First-principles data

- an O vacancy with added Cl near the interface of amorphous HfO2 on amorphous In2O3, 1.3 Å into the amorphous In2O3 from interface 1: r2SCAN (remark: one site in one model; a nearby site is lower; a lower state of another sort isn't counted; a lower structure may be missing; not checked against measurements) binding energy (positive if bound) relative to a free Cl atom (Fermi level at the VBM of amorphous In2O3) 0.05 eV, binding energy (positive if bound) relative to a free Cl atom (Fermi level at mid-gap of amorphous In2O3) 0.61 eV, binding energy (positive if bound) relative to a free Cl atom (Fermi level at the CBM of amorphous In2O3) 1.17 eV
- amorphous SiBCN with 8% H (modelled as Si28B24N54C8H10), reaction Si-C + H2 → Si-H + H-C of one molecule with one Si-C bond, at one 1.82 Å bond picked for a low transition state, with the attacked Si bonded to 3 N and 1 C, and the leaving C to 1 B and 2 Si at angles of 106° and 133° to the bond: rev-vdW-DF2 on r2SCAN+rVV10 geometries (remark: barely checked against measurements; the glass is a bond-switching model; other bonds change too; this glass's gap and easiest reactions may be those of defects; probably about 0.2 eV too low, to judge by coupled cluster on molecules; the attacked bond doesn't fully break) activation barrier (from the molecule's lowest state beside the bond) 1.55 eV
- dissociation of HCHO* into CH2* and O* on Si-terminated hexagonal MoSi2(10-11): harmonic transition-state theory on optB88-vdW//rev-vdW-DF2 (remark: the same calculation in rev-vdW-DF2 missed its lab check on barriers) log10 of the forward rate constant in s⁻¹ (200 °C) 4.2, log10 of the forward rate constant in s⁻¹ (300 °C) 5.7, log10 of the forward rate constant in s⁻¹ (400 °C) 6.8, log10 of the backward rate constant in s⁻¹ (300 °C, per site at unit coverages) -3.9, log10 of the reaction probability per collision from the gas (300 °C) 0.0
- Zr(NMe2)4 adsorbed on bare Ta(110), coverage 0.81 per nm², intact: rev-vdW-DF2 shortest bond from adsorbate N to surface Ta 2.27 Å
- CH3O* dissociation to HCHO* + H* at the (211) surface of rhodium: rev-vdW-DF2 C-H distance in the transition state (breaking bond) 1.45 Å, magnitude of the transition state's imaginary frequency (rigid slab) 791 cm-1, net Bader charge on the adsorbate in the transition state -0.34 e, zero-point correction to the forward barrier -0.19 eV
- P-4m2 Si3Ge with 7.5×10²⁰ B atoms/cm³ occupying 6.25% of the Ge positions, ordered alloy, periodic array of neutral dopants, at the undoped r2SCAN lattice, no spin-orbit coupling: HSE06 on r2SCAN geometries (remark: this method missed its lab check) optical effective mass along c (undoped host with as many holes in rigid bands) 0.347 m_e, optical effective mass perpendicular to c (undoped host with as many holes in rigid bands) 0.349 m_e
- TiN(111), with a full layer of O in the places of the next N, and H on one O in three, carrying the product of O-H* + RuCp2 → O-Ru(C5H5)* + CpH, reaction Ru(C5H5)* + H2 → RuH(C5H5)* + H* (with that H on an atom that held the fragment), 0.93 nm² cell: r2SCAN+rVV10 length of the new H-O bond in the product 1.05 Å, length of the new Ru-H bond in the product 1.65 Å
- the transition state in the aqueous cleavage of the In-O bond of InF2(H2O)-OIn(OH)2(H2O) (a cluster model of In2O3) by water, 3 further explicit waters, in pure water, hydrolysis; at this point: In-O breaks: ωB97M-V/SMD//B3LYP-D4 In-O Wiberg bond order (bond to the leaving group) 0.07, intrinsic atomic orbital charge on the central In 1.68 e, intrinsic atomic orbital charge on the leaving O -0.92 e